First-principles data

Task: estimate the PBEsol result for the (110) surface of PdRhY₂ (No. 225) (4.8 Å thick layer).
Answer: γ_surf 1.12 J m⁻²

Q: What does r2SCAN give for the (101) surface of HfZn₃Zr₂ (No. 123) (12.4 Å thick layer)?
A: The average nearest-neighbour interatomic distance is 2.822 Å, the height difference between the highest and lowest nuclei in the film is 11.66 Å and the shortest nearest-neighbor distance is 2.787 Å.

Q: What does PET-OMat-S (machine-learned potential) give for the Ga_Ge defect in GeIrTi (No. 187) (substitution level 1/12)?
A: The substitutional energy is 0.18 eV.

Task: estimate the PBEsol result for As₄La₃Pd₄Sr (No. 12).
Answer: E_f -1.20 eV per atom